First-principles data

Crystal  Space group  Functional  Remark  Result
Zr3Mn3Ge2Si  P-62m, hexagonal  r²SCAN  -  permittivity at 633 nm (ε1) 3.7; permittivity at 633 nm (ε2) 22
Zr5Pb3  P63/mcm, hexagonal  r²SCAN  -  states at the Fermi level 0.55 per eV per atom
LaZrTe3  C2/m  r2SCAN+rVV10  -  states at Fermi level with spin-orbit coupling 0.26 per eV per atom
ZnGa2SeS3  P1, triclinic  r²SCAN  -  gap slope with pressure 78.7 meV/GPa; calculated gap slope with log volume -3.89 eV; calculated least direct gap slope with log volume -3.89 eV; hydrostatic bulk modulus 49.4 GPa
Zr3In2Al  P4/mmm, tetragonal  r²SCAN  -  volume 21.0 Å³ per atom
ScMgRhPd  F-43m, cubic  r²SCAN  -  mean Bader basin volume (Sc) 10.1 Å³; mean Bader basin volume (Mg) 5.5 Å³; mean Bader basin volume (Rh) 25.1 Å³; mean Bader basin volume (Pd) 23.8 Å³
SrFe2C2  I4/mmm, tetragonal  r²SCAN  -  bulk modulus 104 GPa
TaNi14Al  P4/mmm  r²SCAN  -  volume 11.0 Å³ per atom
Ca3PdPt2  Cmmm, orthorhombic  r²SCAN  metallic, and in good metals electrons carry most of the heat  bulk over shear modulus 2.88; longitudinal sound speed 3.62 km/s; transverse sound speed 1.76 km/s; mean sound speed 1.98 km/s; Debye temperature 214 K; minimum lattice thermal conductivity 0.52 W/(m K)
V6SnSb  Pm-3, cubic  r²SCAN  -  electrons per atom (filled shells, V 3d) 4.1; band centre from the Fermi level (filled shells, V 3d) -1.32 eV; electrons per atom (filled shells, Sn 5s) 1.3; band centre from the Fermi level (filled shells, Sn 5s) -8.54 eV; electrons per atom (filled shells, Sn 5p) 3.2; band centre from the Fermi level (filled shells, Sn 5p) -3.29 eV
C8H10CdClN5O2S2  P21, monoclinic  HSE  -  calculated least direct gap 3.27 eV; calculated band gap with spin-orbit coupling 3.27 eV
La6AuZn5  Immm, orthorhombic  r²SCAN  -  states at the Fermi level 0.96 per eV per atom